Simulation summary

formula	system	method	remark	reaction energy after desorption of the gaseous product, relative to the separated reactants [eV]	ΔE_rxn from the separated reactants to the separated products, at the most favourable site found [eV]	energy of reaction from isolated reactants to adsorbed products, before any product desorbs [eV]	energy of desorption of the gaseous product [eV]
amorphous Ta2O5 with a surface OH concentration of 4.7 per nm²	reaction O-H* + Zr(NEtMe)4 → O-Zr(NEtMe)3* + HNEtMe (first ligand exchange), 1.27 nm² supercell	HSE06-D3(BJ)//r²SCAN+rVV10	not checked against measurements; one patch of a glass that a learned potential made	-1.95	-2.49	-2.94	0.99